Simulation summary

compound & space group & method & result \\
\hline
CuF$_{4}$Hg & I4/mcm & r2SCAN+U & ⟨q$_{Bader}$⟩(Cu) 1.42 e; ⟨q$_{Bader}$⟩(Hg) 1.41 e; ⟨q$_{Bader}$⟩(F) -0.71 e \\
Ag$_{2}$PaSe$_{4}$Tl$_{2}$ & C2/m & r2SCAN+rVV10 & ⟨q$_{Bader}$⟩(Tl) 0.57 e; ⟨q$_{Bader}$⟩(Ag) 0.24 e; ⟨q$_{Bader}$⟩(Pa) 2.07 e; ⟨q$_{Bader}$⟩(Se) -0.92 e \\
Ba$_{6}$Br$_{2}$ISb$_{3}$ & C2/m & r2SCAN+rVV10 & ⟨q$_{Bader}$⟩(Ba) 1.35 e; ⟨q$_{Bader}$⟩(Sb) -1.85 e; ⟨q$_{Bader}$⟩(I) -0.84 e; ⟨q$_{Bader}$⟩(Br) -0.87 e \\
RbAlF4 & I4/mcm & DFT-r2SCAN & ⟨q$_{Bader}$⟩(Rb) 0.92 e; ⟨q$_{Bader}$⟩(Al) 2.64 e; ⟨q$_{Bader}$⟩(F) -0.89 e \\
HI$_{3}$Rb$_{4}$ & P2/c & r2SCAN+rVV10 & ⟨q$_{Bader}$⟩(Rb) 0.81 e; ⟨q$_{Bader}$⟩(H) -0.80 e; ⟨q$_{Bader}$⟩(I) -0.82 e \\
AlHf$_{2}$Zn$_{3}$ & Fmmm & DFT-r2SCAN & ⟨q$_{Bader}$⟩(Hf) 1.26 e; ⟨q$_{Bader}$⟩(Zn) -0.93 e; ⟨q$_{Bader}$⟩(Al) 0.28 e \\
Cl$_{2}$Li$_{5}$S$_{4}$Sb & Amm2 & DFT-r2SCAN & ⟨q$_{Bader}$⟩(Li) 0.90 e; ⟨q$_{Bader}$⟩(Sb) 1.67 e; ⟨q$_{Bader}$⟩(S) -1.09 e; ⟨q$_{Bader}$⟩(Cl) -0.92 e \\
La2RuAl3 & R-3m & DFT-r2SCAN & ⟨q$_{Bader}$⟩(La) 1.13 e; ⟨q$_{Bader}$⟩(Ru) -1.76 e; ⟨q$_{Bader}$⟩(Al) -0.17 e \\
Co$_{2}$Ga$_{3}$Hf$_{3}$Ni & P$\bar{6}$2m & DFT-r2SCAN & ⟨q$_{Bader}$⟩(Hf) 1.53 e; ⟨q$_{Bader}$⟩(Co) -1.30 e; ⟨q$_{Bader}$⟩(Ni) -0.91 e; ⟨q$_{Bader}$⟩(Ga) -0.36 e \\
Al$_{2}$Pd$_{5}$Pu & I4/mmm & DFT-r2SCAN & ⟨q$_{Bader}$⟩(Pu) 1.42 e; ⟨q$_{Bader}$⟩(Pd) -1.06 e; ⟨q$_{Bader}$⟩(Al) 1.95 e \\
Li$_{3}$Mn$_{2}$O$_{5}$ & P$\bar{1}$ & r2SCAN+U & ⟨q$_{Bader}$⟩(Li) 0.90 e; ⟨q$_{Bader}$⟩(Mn) 1.88 e; ⟨q$_{Bader}$⟩(O) -1.29 e \\
Pt$_{5}$RhV$_{2}$ & Amm2 & DFT-r2SCAN & ⟨q$_{Bader}$⟩(V) 1.41 e; ⟨q$_{Bader}$⟩(Rh) -0.17 e; ⟨q$_{Bader}$⟩(Pt) -0.53 e \\